First-principles data

orthorhombic MgGaMoO₄ (space group Imma) | r2SCAN+U | phonon cut-off frequency ν_max 733 cm⁻¹ | maximum longitudinal phonon frequency at the Gamma point 732 cm⁻¹ | phonon band centre 387 cm⁻¹ | Debye temperature θ_D from the average phonon frequency 742 K | width of the largest phonon bandgap 27 cm⁻¹ | zero-point energy 71.9 meV atom⁻¹
monoclinic CaTa₂O₆ (space group C2/m), for T = 300 K | r²SCAN | phonon frequency at which cumulative κ_lat reaches 50% of the total 64 cm⁻¹ | phonon frequency at which cumulative κ_lat reaches 90% of the total 250 cm⁻¹